DFT results

atomic H adsorbed on Ru(0001) precovered with 3.9 CN per nm² (1.02 nm² cell) was studied in rev-vdW-DF2, where its total net Bader charge summed over the adsorbate atoms equals -0.21 e, its work-function difference between the surface with and without the adsorbate equals -0.01 eV and its highest adsorbate normal-mode frequency (harmonic approximation) equals 1196 cm⁻¹.